formula, space group, functional, result
orthorhombic Ti6Fe5Ru, "Immm, no. 71", r2SCAN meta-GGA, minimum Ti–Fe interatomic distance 2.52 Å; minimum Ti–Ru interatomic distance 2.58 Å
hexagonal GdZrAu2Ga2, "P-6m2, no. 187", r2SCAN meta-GGA, minimum Au–Ga interatomic distance 2.58 Å; minimum Zr–Ga interatomic distance 2.94 Å; minimum Gd–Au interatomic distance 3.17 Å
orthorhombic Rh6Ga5Si, "Immm, no. 71", r2SCAN meta-GGA, minimum Rh–Si interatomic distance 2.53 Å; minimum Rh–Ga interatomic distance 2.57 Å
LiBaGaSb2, I-4m2, r2SCAN+rVV10, minimum Ga–Sb interatomic distance 2.76 Å; minimum Li–Sb interatomic distance 2.76 Å; minimum Ba–Sb interatomic distance 3.64 Å
rhombohedral Ba3SrPt8, "R3m, no. 160", r2SCAN meta-GGA, NN Pt–Pt separation 2.77 Å; minimum Ba–Pt interatomic distance 3.26 Å; minimum Sr–Pt interatomic distance 3.26 Å
monoclinic SrAuZn, "C2/m, no. 12", r2SCAN meta-GGA, minimum Au–Zn interatomic distance 2.63 Å; minimum Sr–Au interatomic distance 3.23 Å
orthorhombic CeAu4Si2, "Cmmm, no. 65", r2SCAN meta-GGA, NN Si–Si separation 2.38 Å; minimum Au–Si interatomic distance 2.49 Å; minimum Ce–Au interatomic distance 3.24 Å
tetragonal CaNiIn6, "P4/mmm, no. 123", r2SCAN meta-GGA, minimum Ni–In interatomic distance 2.70 Å; NN In–In separation 2.76 Å; minimum Ca–In interatomic distance 3.46 Å
trigonal Ba3Pt4Zn2In2, "P-3m1, no. 164", r2SCAN meta-GGA, minimum Pt–Zn interatomic distance 2.60 Å; minimum Pt–In interatomic distance 2.68 Å; minimum Ba–Pt interatomic distance 3.31 Å
triclinic La4Ti3O12, "P-1, no. 2", r2SCAN meta-GGA, minimum Ti–O interatomic distance 1.78 Å; minimum La–O interatomic distance 2.29 Å
rhombohedral Cs3Rb3CdI8, "R-3m, no. 166", r2SCAN+rVV10, minimum Cd–I interatomic distance 3.05 Å; minimum Rb–I interatomic distance 3.61 Å; minimum Cs–I interatomic distance 3.77 Å
orthorhombic GdPoI, "Pmmn, no. 59", r2SCAN+rVV10, minimum Gd–I interatomic distance 3.06 Å; minimum Gd–Po interatomic distance 3.15 Å
Zr4Pd2N, Fd-3m, r2SCAN meta-GGA, minimum Zr–N interatomic distance 2.32 Å; minimum Zr–Pd interatomic distance 2.76 Å
orthorhombic Ba2PtSn3, "Pmm2, no. 25", r2SCAN meta-GGA, minimum Pt–Sn interatomic distance 2.62 Å; NN Sn–Sn separation 2.87 Å; minimum Ba–Sn interatomic distance 3.59 Å; minimum Ba–Pt interatomic distance 3.61 Å
cubic K2BiNpO6, "Fm-3m, no. 225", r2SCAN meta-GGA, minimum Np–O interatomic distance 2.02 Å; minimum Bi–O interatomic distance 2.31 Å; minimum K–O interatomic distance 3.06 Å
orthorhombic Sc2HfS4, "Cmmm, no. 65", r2SCAN meta-GGA, minimum Hf–S interatomic distance 2.57 Å; minimum Sc–S interatomic distance 2.57 Å